crystal; symmetry; theory; ΔE (half-Heusler) [meV atom⁻¹]
LiZrSn; P4/nmm, no. 129; r2SCAN meta-GGA; 371
RbHgAs; P63/mmc; r2SCAN+rVV10; 374
PdPtGe; P4/nmm, no. 129; r2SCAN meta-GGA; 17
CoPdP; P4/nmm, no. 129; r2SCAN meta-GGA; 189
CsCdAs; P4/nmm, no. 129; r2SCAN+rVV10; 549